crystal	space group	system	theory	theoretical E_gap [eV]	lab value
monoclinic Si	C2/m	(010) facet, 7.7 Å film with H-terminated surfaces	HSE06	2.89	bulk Si (diamond, Fd-3m): band gap 1.14 eV (298 K)
monoclinic TiPtSe₄	C2/m	isolated sheet, layer count 3	r2SCAN+rVV10+SOC	0.56	-
hexagonal Ti₆ZnTe₂	P-62m	(10-10) facet, t_film = 12.2 Å	r2SCAN+rVV10+SOC	0.00	-
monoclinic Ca₃Ga₄Al₂	C2/m	(010) facet, t_film = 4.4 Å	HSEsol	0.00	-
rhombohedral HfTiZrS₃Se₃	R3	-	LDA	0.15	-
Ba2Ir4CuSb3	P-4m2	-	r²SCAN	0.00	-
LaZrNbN3	P21/m	(100) surface, 11.2 Å film	r2SCAN+SOC	0.00	-
monoclinic Hf₈Co₄SnSb₃	Cm	-	r2SCAN+rVV10	0.00	-
Zn2SnAs3	Cc	(010) surface, 12.2 Å film	HISS	0.00	-
orthorhombic Ag₂CdSiS₂Se₂	Fmm2	-	B3LYP	1.87	-
tetragonal SrMgPdGe₂	I-4m2	(100) facet, t_film = 8.6 Å	r²SCAN	0.00	-
cubic MgZrPdCu	F-43m	(110) facet, t_film = 11.3 Å	optB88-vdW	0.00	-
rhombohedral Sr₂LaRh	R3m	(11-20) facet, t_film = 4.1 Å	HSE03	0.00	-
hexagonal HfPdNiAl	P-6m2	(11-20) facet, t_film = 8.3 Å	LDA	0.00	-
monoclinic SrLaGa₂	P2₁/m	-	PBEsol	0.00	-
tetragonal AgCu	P4/nmm	-	HSE06	0.00	-